First-principles data

We ran HSE06 on C on Ga's site with added H near the interface of Si3N4 on the polar faces of GaN (3.7 Å from the Si3N4/Ga-face GaN(0001) interface (interface 1), on the GaN side) (remark: one site in one model; the passivant doesn't stay bonded at the defect; not checked against measurements) and found that its hydrogen binding energy relative to the interstitial 4.9 Å inside GaN, with the Fermi level at the valence band maximum of GaN (positive if bound) is 0.62 eV and its hydrogen binding energy (> 0 if bound) relative to the interstitial 4.9 Å within GaN, EF at mid-gap of GaN is 1.43 eV.